First-principles data

iron phosphide Fe7P4 (space group P-6m2, No. 187); r²SCAN + SOC; magnetic anisotropy constant -0.18 MJ/m³; magnetic anisotropy energy -0.020 meV per magnetic atom
FeNi2 intermetallic (space group Cm, No. 8); r²SCAN + SOC; magnetic anisotropy constant 0.029 MJ/m³; magnetic anisotropy energy 0.0020 meV per magnetic atom
silver iron oxide AgFeO2 (space group C2/c, No. 15); r²SCAN + SOC; magnetic anisotropy constant 0.13 MJ/m³; magnetic anisotropy energy 0.041 meV per magnetic atom